Computed values

According to WC, cubic GaNiFeTi (space group F-43m) (remark: not the ground state) has a volume of 12 Å³/atom.
At the vdW-DF-C09 level, orthorhombic Sn4Pd (space group Ccce) (+1% [100] uniaxial strain) shows an energy relative to the unstrained cell of 0.713 meV/atom and a uniaxial stress, positive in tension of 0.906 GPa.
According to TASK, AlIn2GaP3Sb (space group Pm) (+0.8% biaxial strain in the (001) plane) has a theoretical smallest direct gap of 1.380 eV.
According to DFT-HSE06, orthorhombic AgLi2NaI4 (space group Aem2) has a theoretical band gap of 4.0 eV.
At the DFT-HSE06 level, orthorhombic Ag2Nb (space group Immm) (remark: doubtful: it includes the strain energy of another functional's geometry) shows an energy of formation of 0.4 eV/atom.
At the WC level, hexagonal HfTi4SiN2 (space group P-6m2) (remark: doubtful: it includes the strain energy of another functional's geometry) shows an energy of formation of -1.2 eV/atom.
At the BEEF-vdW level, monoclinic In2Au2Pd3 (space group C2/m) (lattice fixed to that of Pd3Cu2In2) shows a density of states within about 0.2 eV of the Fermi level of 0.324 states/eV per atom.
At the DFT-PBEsol level, A15 tungsten (remark: doubtful) shows a density of states within about 0.2 eV of the Fermi level of 0.360 states/eV per atom.
At the DFT-r2SCAN level, orthorhombic SnHf3 (space group Cmcm) shows a volume of 21 Å³/atom.
According to DFT-PBEsol, Fe3Pd3Pt2Ni2 (space group Pm) (+5.4% shear strain between [100] and [010]) has a density of states within about 0.2 eV of the Fermi level of 0.957 states/eV per atom, a spin polarisation near the Fermi level of -55.23 %, a largest spin moment on one atom of 2.955 μB, an energy relative to the unstrained cell of 9.237 meV/atom and a shear stress of 4.223 GPa.
According to DFT-r2SCAN, trigonal VHf2S5Te (space group P3m1) has a net moment of 0.1 μB/atom.
At the DFT-PBEsol level, rhombohedral Hg2CdS2Se (space group R3m) shows a bulk modulus of 57 GPa.
According to DFT-PBEsol, orthorhombic Co2BC3 (space group Fmmm) has a density of states within about 0.4 eV of the Fermi level of 0.683 states/eV per atom, a shear modulus (Hill average) of 133.6 GPa, a Young's modulus (Hill average) of 342.4 GPa, a Poisson's ratio (Hill average) of 0.281, a longitudinal speed of sound in a polycrystal of 8.561 km/s and a transverse speed of sound in a polycrystal of 4.726 km/s.
According to DFT-r2SCAN, tetragonal NbTlK2O4 (space group I-42m) (remark: doubtful) has a mean electron mass of 1.10 m_e.
According to DFT-r2SCAN, tetragonal WK4O5 (space group I4) has a volume of 18 Å³/atom.
At the HLE16 level, monoclinic In2SeS (space group P2/m) shows a hole mass (harmonic mean over directions) of 0.515 m_e.
According to DFT-r2SCAN, Ni2In-type NiMnSi (remark: doubtful) has a volume of 12 Å³/atom.
At the DFT-PBEsol level, tetragonal SnAl4Sb2Se (space group I-42m) (remark: without LO-TO splitting) shows a top optical phonon of 335 cm-1.
At the DD-r2SCANH level, tetragonal Cd4SiGe3N8 (space group P-4) shows a theoretical band gap of 2.6 eV.
At the HSE12s level, monoclinic Ga3Al3Ag8 (space group Pm) (Pm-type order, 42% pairs of dissimilar atoms) shows a density of states within about 0.4 eV of the Fermi level of 0.245 states/eV per atom.
At the GW (G0W0 from HSE06) level, tetragonal AgCs5O2Te (space group P4/mmm) shows a theoretical band gap of 2.5 eV.
According to DFT-PBEsol, monoclinic AlSc4SeS2 (space group P2/m) has a lowest optical phonon at the zone centre (negative if imaginary) of 107.5 cm⁻¹.
At the PET-OMat-S (machine-learned potential) level, rhombohedral Al3Sc2BN6 (space group R3) shows a volume of 11 Å³/atom.
According to DFT (LDA), tetragonal MnTiSe8 (space group P422) has a bulk modulus of 59 GPa.